First-principles data

r²SCAN molecular dynamics run on β-Si3N4(10-10) with NH2 and NH coverages of 4.5 and 4.5 nm⁻², recoil ejection of NH2 from the surface, individual trajectory after a 5.418 eV surface-normal kick toward the vacuum on NH2 as a whole, linked to the slab by 1 N–Si bond, its N located 0.52 Å below the uppermost atom, 1.32 nm² cell at 0 K finished: restoring force on NH2 at 7.01 fs = 3.86 eV/Å, restoring force on NH2 at 15.56 fs = 2.84 eV/Å, restoring force on NH2 at 27.56 fs = 1.19 eV/Å, restoring force on NH2 at 42.56 fs = 0.47 eV/Å, restoring force on NH2 at 60.56 fs = 0.33 eV/Å
r²SCAN molecular dynamics run on rearranged form of α-cristobalite SiO2(101) with NH2, recoil ejection of NH2 from the surface, individual trajectory after a 6.516 eV surface-normal kick toward the vacuum on NH2 as a whole, linked to the slab by 1 N–Si bond, its N located 0.89 Å below the uppermost atom, 1.63 nm² cell at 0 K finished: restoring force on NH2 at 6.23 fs = 4.68 eV/Å, restoring force on NH2 at 14.63 fs = 3.69 eV/Å, restoring force on NH2 at 24.56 fs = 1.73 eV/Å, restoring force on NH2 at 39.56 fs = 0.37 eV/Å, restoring force on NH2 at 58.04 fs = 0.29 eV/Å